compound	space group	system	theory	remark	result
fluorite-type AuIn2	-	point defect Ga_{In}, 1-in-16 replacement	hybrid DFT (HSE06)	doubtful	density of states N(E) averaged over approximately E_F ± 0.4 eV 0.277 states/eV per atom
LaY2ScP4	P2/m	point defect Si_{P} (next to 1 La, 2 Sc and 3 Y), 1-in-16 replacement	mBEEF	-	density of states N(E) averaged over approximately E_F ± 0.4 eV 0.187 states/eV per atom
CaMg2Au2	I4/mmm	In substituting for Mg, 1 in 10	HSE12s	-	density of states N(E) averaged over approximately E_F ± 0.4 eV 0.382 states/eV per atom
ScAsTe	P4/nmm	-	optB86b-vdW	-	density of states N(E) averaged over approximately E_F ± 0.4 eV 0.322 states/eV per atom
Nb2MnSi2	P4/mbm	-	HSE12s	not the ground state	density of states N(E) averaged over approximately E_F ± 0.4 eV 0.319 states/eV per atom; spin polarization near the Fermi level 57.76 %; maximum site-projected spin moment 4.163 μ_B
MgMnZn4Se6	P-6	-	DFT (PBEsol)	-	density of states N(E) averaged over approximately E_F ± 0.4 eV 0.056 states/eV per atom; spin polarization near the Fermi level 73.69 %; maximum site-projected spin moment 4.052 μ_B
RhNi3Al4	P4/mmm	Cu substituting for Ni (site 1 of 2), 1 in 12	optB88-vdW	-	density of states N(E) averaged over approximately E_F ± 0.4 eV 0.440 states/eV per atom
Y2Pt2In3	C2/m	neutral point defect V_{Y}, supercell size: 28 atoms	HISS	-	density of states N(E) averaged over approximately E_F ± 0.4 eV 0.445 states/eV per atom
PdPtSb2	P-3m1	-	WC	-	density of states N(E) averaged over approximately E_F ± 0.4 eV 0.515 states/eV per atom
Zr2Ti2Al3	Cmmm	-	DFT (PBEsol)	-	density of states N(E) averaged over approximately E_F ± 0.4 eV 0.675 states/eV per atom
Hf3Ti2Pt3	P63/mcm	neutral Hf vacancy, 32-atom cell	DFT (r2SCAN)	-	density of states N(E) averaged over approximately E_F ± 0.4 eV 0.889 states/eV per atom
Zr2VAl3	R-3m	neutral vanadium-on-aluminum antisite, supercell size: 24 atoms	DFT (r2SCAN)	-	density of states N(E) averaged over approximately E_F ± 0.4 eV 0.858 states/eV per atom
Nb8Al	Fmmm	-	hybrid DFT (HSE06)	-	density of states N(E) averaged over approximately E_F ± 0.4 eV 0.831 states/eV per atom
La6NiSn2	Fm-3m	Zn substituting for Ni, 1 in 4	N12	-	density of states N(E) averaged over approximately E_F ± 0.4 eV 1.299 states/eV per atom
BaAu11Zn	C2/m	In substituting for Au (next to 8 Au and 2 Zn), 4.55% In	r2SCAN+SOC	-	density of states N(E) averaged over approximately E_F ± 0.4 eV 0.270 states/eV per atom
BaIr2	P4332	neutral point defect V_{Ir}, supercell size: 24 atoms	MS-B86bl	doubtful: the cell's symmetry or starting geometry may have kept it from a lower structure	density of states N(E) averaged over approximately E_F ± 0.4 eV 0.710 states/eV per atom